zinc-blende GaAs (F-43m), Be on Ga's site next to Si on Ga's site, charge 0, Cs symmetry, local vibrational mode: the 2nd highest of 6 / PBEsol at r2SCAN's lattice / harmonic wavenumber for a supercell of 64 lattice sites with single-k-point sampling 488 cm^-1
uncovered (111) face of copper, band of the antisymmetric Mo-O stretch of O bonded to Cu and Mo (one mode per cell) at the reacting site after the step MoO2Cl2 → MoO2Cl* + Cl*, cell area 0.9 nm² / r2SCAN+rVV10 (remark: such values missed their lab check in r2SCAN+rVV10; the product may have lower forms) / harmonic frequency 840 cm^-1
NH2/H-terminated GaN(10-10) (one NH2 on each surface Ga, one H on each surface N), band of the symmetric N-H stretch of weakly hydrogen-bonded NH2 bonded to Ga (2 modes per cell) at the reacting site before the step N-H* + SiMe3(NMe2) → N-SiMe3* + HNMe2, cell area 1.0 nm² / PBEsol / intensity-weighted band center in the harmonic approximation 3274 cm^-1
α-cristobalite SiO2(101) with 4.9 single silanols per nm², band of the antisymmetric deformation of CH3 bonded to Si (6 modes per cell) at the reacting site before the step O-SiMe3* + BCl3 → O-BCl2* + SiMe3Cl (earlier: SiMe3(NMe2) binds at O-H and loses NMe2 as HNMe2), 1.6 nm² cell / PBEsol (remark: such values missed their lab check in r2SCAN+rVV10) / intensity-weighted band center in the harmonic approximation 1389 cm^-1
a-InGaZnO4 surface at a coverage of 6.9 OH/nm², band of the antisymmetric W-F stretch of F bonded to W (one mode per cell) at the reacting site after the step O-H* + WF6 → O-WF5* + HF, cell area 1.2 nm² / rev-vdW-DF2 (remark: such values missed their lab check in r2SCAN+rVV10; one small patch, and a learned potential made the glass; the product may have lower forms) / harmonic frequency 577 cm^-1
CaF2 (Fm-3m, cubic), fluorine self-interstitial next to oxygen substituting for fluorine, charge -1, C3v symmetry, local vibrational mode: the 2nd highest of 3, 2-fold degenerate / HSE06 at r2SCAN's lattice (remark: may lie within the host's longitudinal optical band) / harmonic vibrational frequency 459 cm^-1
4H-SiC(0001) surface with each topmost Si atom terminated by one OH group, band of the Si-O stretch of OH bonded to Si (the higher in wavenumber of 2 such; one mode per cell), cell area 1.0 nm² / r2SCAN+rVV10 (remark: an idealized termination) / harmonic frequency 948 cm^-1 / harmonic frequency ω of the deuterated analog (D for H) 945 cm^-1
InP, phosphorus-on-indium antisite next to oxygen substituting for phosphorus, charge +3, C3v symmetry, local vibrational mode: the 2nd highest of 5 found about its light atoms, 2-fold degenerate / HSE06 at r2SCAN's lattice / harmonic wavenumber for a supercell of 64 lattice sites with single-k-point sampling 431 cm^-1
uncovered (0001) face of ruthenium, band of the C-H stretch of CH3 bonded to N (the higher in wavenumber of 2 such; 2 modes per cell) at the reacting site before the step NMe2* → MeN=CH2* + H* (earlier: NMe2 is adsorbed alone), cell area 1.0 nm² / PBEsol (remark: such values missed their lab check in r2SCAN+rVV10) / intensity-weighted band center in the harmonic approximation 2912 cm^-1
β-Si3N4(10-10) with 4.5 NH2 and 4.5 NH per nm², band of the symmetric C-H stretch of CH3 bonded to N (the higher in wavenumber of 2 such; 3 modes per cell) at the reacting site after the step N-H* + Hf(NMe2)4 → N-Hf(NMe2)3* + HNMe2, 1.3 nm² cell / rev-vdW-DF2 (remark: such values missed their lab check in r2SCAN+rVV10; the product may have lower forms) / intensity-weighted band center in the harmonic approximation 2837 cm^-1
bare Mo(110), band of the symmetric Mo-F stretch of F bonded to three Mo (one mode per cell) at the reacting site before the step F* + BF2* → BF3 (earlier: BF3 dissociates at its bond to F), 1.1 nm² cell / rev-vdW-DF2 (remark: such values missed their lab check in r2SCAN+rVV10) / harmonic frequency 397 cm^-1
Si(001)-(2×1) slab with the remaining surface sites passivated by hydrogen, band of the antisymmetric deformation of GeH3 bonded to Ge (2 modes per cell) at the reacting site after the step Ge2H6(g) → Ge2H5* + H* (at the two atoms of one dimer (bare Ge and bare Ge)), cell area 2.4 nm² / r2SCAN+rVV10 (remark: the product may have lower forms) / intensity-weighted band center in the harmonic approximation 876 cm^-1 / harmonic frequency ω of the deuterated analog (D for H) 623 cm^-1